Computed values

Task: estimate the PBEsol result for TiNb2C (space group P6_3/mmc).
Answer: a-axis lattice constant 3.064 angstrom, c lattice constant 14.50 angstrom, ρ 6.919 g/cm³ and mean nearest-neighbour distance 2.368 angstrom